Computed values

We ran r²SCAN on WZ InP and found that its magnetic moment per atom is 0.00 μB per atom. We ran PBE0 on Al4GeO8 [No. 12] and found that its magnetic moment per atom is 0.00 μB per atom. When 4H-PbI2 is calculated with optB86b-vdW, the magnetic moment per atom is 0.00 μB per atom. When hexagonal GaYO3 [No. 185] is calculated with r²SCAN, the magnetic moment per atom is 0.00 μB per atom. When BaPt2Al [Pmmn] is calculated with r²SCAN, the magnetic moment per atom is 0.00 μB per atom. When YRu2O6 [P-31m] is calculated with r²SCAN, the magnetic moment per atom is 0.00 μB per atom. We ran r2SCANh on BiLuO3 [No. 161] and found that its magnetic moment per atom is 0.00 μB per atom. We ran rev-vdW-DF2 on ZrTeS [P-3m1] and found that its magnetic moment per atom is 0.00 μB per atom. When ErCsTe2 [No. 194] is calculated with r2SCAN+rVV10 (remark: 4f moments left out), the magnetic moment per atom is 0.00 μB per atom. We ran r2SCAN+rVV10 on Al2ZnTi [No. 123] and found that its magnetic moment per atom is 0.00 μB per atom. When GaHf4N2 [No. 194] is calculated with r²SCAN, the magnetic moment per atom is 0.00 μB per atom. When TiMo3N4 [Pm-3m] is calculated with r²SCAN, the magnetic moment per atom is 0.07 μB per atom. We ran r2SCAN+rVV10 on RbO3 [No. 4] (remark: the magnetic order is undecided) and found that its magnetic moment per atom is 0.00 μB per atom. We ran r²SCAN on BeCs2O2 [No. 14] and found that its magnetic moment per atom is 0.00 μB per atom. When InCuPr [No. 189] is calculated with r2SCAN+rVV10 (remark: 4f moments left out), the magnetic moment per atom is 0.00 μB per atom. We ran HSE on Na3Ti2Si2O12P [No. 9] and found that its magnetic moment per atom is 0.00 μB per atom.